DFT-HSE06 gives CdLa2 (Cmcm, orthorhombic) a density of states within about 0.2 eV of the Fermi energy of 0.909 states/eV per atom. DFT-PBEsol predicts that LaMo2Si2C (P4/mmm, tetragonal) has a density of states within about 0.2 eV of the Fermi energy of 0.486 states/eV per atom, a Hill shear modulus of 109.8 GPa, a Hill-averaged Young's modulus of 273.8 GPa, a c11 of 405.7 GPa, a c12 of 91.08 GPa and a c13 of 85.79 GPa. DFT (LDA) gives MgPt6Ga (P4/mmm) a density of states within about 0.2 eV of the Fermi energy of 0.655 states/eV per atom. v2-sregTM gives MnP-type NiSi (Pnma) (remark: doubtful) a density of states within about 0.2 eV of the Fermi energy of 0.246 states/eV per atom. DFT-HSE06 gives MoPt5 (P-62m, hexagonal) a density of states within about 0.2 eV of the Fermi energy of 0.872 states/eV per atom. DFT-PBEsol predicts that Zr2VC3 (P-3m1, trigonal) has a density of states within about 0.2 eV of the Fermi energy of 0.405 states/eV per atom, a Hill shear modulus of 179.1 GPa, a Hill-averaged Young's modulus of 436.1 GPa, a c11 of 482.3 GPa, a c12 of 135.4 GPa and a c13 of 150.3 GPa. WC predicts that D022 NbPd3 (I4/mmm, tetragonal) has a density of states within about 0.2 eV of the Fermi energy of 0.480 states/eV per atom and a Fermi velocity averaged over the Fermi surface of 4.559 10⁵ m/s. DFT-r2SCAN gives HfNi5 (Cmmm, orthorhombic) (+3% biaxial strain in the (100) plane) (remark: doubtful: the average over energy may be far from the value at the Fermi level itself, and can even change the other way) a density of states within about 0.2 eV of the Fermi energy of 1.012 states/eV per atom. DFT-HSE06 gives Hf3Pb (Pm-3m) a density of states within about 0.2 eV of the Fermi energy of 0.630 states/eV per atom and a Fermi velocity averaged over the Fermi surface of 3.971 10⁵ m/s. WC predicts that dinickel boride (C2/m, monoclinic) has a density of states within about 0.2 eV of the Fermi energy of 0.464 states/eV per atom. optB88-vdW gives Pb2BiNbO6 (P4/mmm, tetragonal) a density of states within about 0.2 eV of the Fermi energy of 0.205 states/eV per atom. vdW-DF2 predicts that ZrPtNi4 (F-43m, cubic) (at 2.5 GPa) has a density of states within about 0.2 eV of the Fermi energy of 1.133 states/eV per atom. DFT (LDA) gives RhNi2Mg3 (P4/mmm, tetragonal) a density of states within about 0.2 eV of the Fermi energy of 0.374 states/eV per atom. DFT-r2SCAN predicts that NbTi2InB (P4/mmm, tetragonal) (on the lattice of HfTi2InB) has a density of states within about 0.2 eV of the Fermi energy of 0.734 states/eV per atom, a direction-averaged Drude plasma frequency of 2.854 eV, an unscreened plasma energy in the basal plane of 2.527 eV, a c-axis Drude plasma frequency of 3.415 eV, a ⟨ρλ⟩ (orientational average) of 16.18 10⁻¹⁶ Ω m² and a bulk resistivity × MFP, basal plane of 21.44 10⁻¹⁶ Ω m². DFT-HSE06 predicts that PdPtF6 (R-3, rhombohedral) (-1% uniaxial strain along [0001]) (remark: doubtful: it relaxed to a cell whose proportions differ from the given one's by over 8%) has a density of states within about 0.2 eV of the Fermi energy of 0.553 states/eV per atom, an E(ε) − E(0) of 0.152 meV per atom and an applied uniaxial stress (σ > 0 for tension) of -0.316 GPa. HISS gives Ba2ZnCuAl6 (R-3m, rhombohedral) a density of states within about 0.2 eV of the Fermi energy of 0.420 states/eV per atom. MS0 gives BaMgSn (P4/nmm) a density of states within about 0.2 eV of the Fermi energy of 0.113 states/eV per atom. DFT-HSE06 gives SrAuSn (P63/mmc) (on the lattice of BaAuSn) a density of states within about 0.2 eV of the Fermi energy of 0.716 states/eV per atom. DFT (LDA) predicts that BaCaLi2Zn2 (P-3m1, trigonal) has a density of states within about 0.2 eV of the Fermi energy of 0.800 states/eV per atom. DFT-PBEsol predicts that ZrNbGa2Sb2 (P4mm, tetragonal) has a density of states within about 0.2 eV of the Fermi energy of 0.597 states/eV per atom, a Hill shear modulus of 61.86 GPa, a Hill-averaged Young's modulus of 156.7 GPa, a c11 of 157.8 GPa, a c12 of 91.33 GPa and a c13 of 84.44 GPa. BEEF-vdW predicts that RbAg5 (P6/mmm) (remark: doubtful) has a density of states within about 0.2 eV of the Fermi energy of 0.270 states/eV per atom. HISS predicts that HfNb2 (P-62m) has a density of states within about 0.2 eV of the Fermi energy of 1.060 states/eV per atom. HISS+SOC predicts that LaHf2Al4 (I4/mmm) (on the lattice of LaNb2Al4) has a density of states within about 0.2 eV of the Fermi energy of 0.538 states/eV per atom. DFT-PBEsol predicts that V5RhZn2 (P-4m2, tetragonal) has a density of states within about 0.2 eV of the Fermi energy of 1.200 states/eV per atom, a Hill shear modulus of 78.82 GPa, a Hill-averaged Young's modulus of 208.6 GPa, a c11 of 331.5 GPa, a c12 of 126.0 GPa and a c13 of 121.6 GPa. DFT-r2SCAN predicts that TiTaAlC (P-3m1) has a density of states within about 0.2 eV of the Fermi energy of 0.263 states/eV per atom and an energy difference ΔE with respect to the P63mc phase of 32.29 meV per atom. r2SCAN+rVV10 predicts that Pt2CuAl2 (P3m1) has a density of states within about 0.2 eV of the Fermi energy of 0.441 states/eV per atom, a direction-averaged Drude plasma frequency of 6.313 eV, an unscreened plasma energy in the basal plane of 7.025 eV, a c-axis Drude plasma frequency of 4.569 eV, a ⟨ρλ⟩ (orientational average) of 9.739 10⁻¹⁶ Ω m² and a bulk resistivity × MFP, basal plane of 8.216 10⁻¹⁶ Ω m². WC predicts that ScCu5 (P6/mmm, hexagonal) has a density of states within about 0.2 eV of the Fermi energy of 0.588 states/eV per atom. optB88-vdW predicts that SrZnAg (P-6m2, hexagonal) has a density of states within about 0.2 eV of the Fermi energy of 0.604 states/eV per atom and a Fermi velocity averaged over the Fermi surface of 6.032 10⁵ m/s. r2SCAN+SOC gives Mg2ScPd3 (P4/mmm, tetragonal) (+1.5% uniaxial strain along [110]) a density of states within about 0.2 eV of the Fermi energy of 0.423 states/eV per atom, an E(ε) − E(0) of 1.457 meV per atom and an applied uniaxial stress (σ > 0 for tension) of 1.681 GPa. DFT-r2SCAN gives NiCuAl (Imm2, orthorhombic) (on the lattice of PtCuAl) a density of states within about 0.2 eV of the Fermi energy of 0.468 states/eV per atom, a Fermi velocity averaged over the Fermi surface of 6.356 10⁵ m/s, a direction-averaged Drude plasma frequency of 6.532 eV and a ⟨ρλ⟩ (orientational average) of 8.732 10⁻¹⁶ Ω m². HSEsol predicts that Pb7Sn3 (C2/m, monoclinic) has a density of states within about 0.2 eV of the Fermi energy of 0.439 states/eV per atom. Measurements on unstrained MnAl (τ, P4/mmm) find an ordered moment of 1.94 μB (for Mn). DFT-HSE06 predicts that tau-manganese aluminum (-2.4% biaxial strain in the (110) plane) has a density of states within about 0.2 eV of the Fermi energy of 0.330 states/eV per atom, a spin polarization P close to the Fermi level of -43.59 % and a maximum site-projected spin moment of 3.851 μ_B.